* splitting of surface-bound SiH₄ into surface-bound SiH₃ and H on the Co/Si-terminated (100) face of CoSi already carrying 3.4 CO adsorbates per square nanometer, 1.17 nm² cell: harmonic transition-state theory on rev-vdW-DF2 (remark: this method missed its lab check on clean surfaces' barriers; it may split as it lands) 200 °C forward rate constant, log10(k/s⁻¹) 11.6, 300 °C forward rate constant, log10(k/s⁻¹) 11.9, 400 °C forward rate constant, log10(k/s⁻¹) 12.2